DFT results

crystal	system	method	remark	initial-state O 1s binding-energy shift (relative to its element's mean in the defect-free film) [eV]	initial-state O 1s binding-energy shift (relative to the same atom without the defect) [eV]
amorphous InGaZnO4 quenched at 270 K/ps	O atom (neighbours Ga at 1.86 Å (which has 4 O), Zn at 1.96 Å (5 O), In at 2.22 Å (6 O), In at 2.30 Å (5 O); 1.55 Å from the defect) at an O vacancy (charge +2; the missing O was bonded to 3 In and 1 Zn; nearest metals In at 1.8 Å, Zn at 2.2 Å, In at 2.4 Å, In at 2.6 Å and Zn at 3.3 Å)	r2SCAN meta-GGA	not checked against measurements; a learned potential made the glass; includes a lasting rearrangement of the glass; without the cell's charged background, about 0.2 eV higher per unit of positive charge; with the core hole its sign may differ	0.92	1.38